Calculated properties

* monoclinic ZrO2 (space group P21/c), point defect S(O), charge -1, spin 1/2, on the O site with 3 Zr at a mean 2.09 Å, about C1 symmetry, nucleus: Zr with 7 O at 2.06 to 2.30 Å, 5.63 Å from the atom with the most spin: DD-PBE0 on HSE06 geometries (remark: hardly checked against measurements for such a metal; the orbital term is left out, and may be large; the isotropic part lacks core polarization) anisotropic component (A∥ − A_iso)/2 of the ⁹¹Zr hyperfine tensor 0.32 MHz